When WSCl4 (I4) is calculated with GGA-PBE, the density is 2.52 g/cm³, the energy above competing phases is 3 meV/atom and the cohesive energy is 3.72 eV/atom. Measurements on WSCl4 (P-1) find a density of 3.76 g/cm³ (single crystal, X-ray density, X-ray diffraction).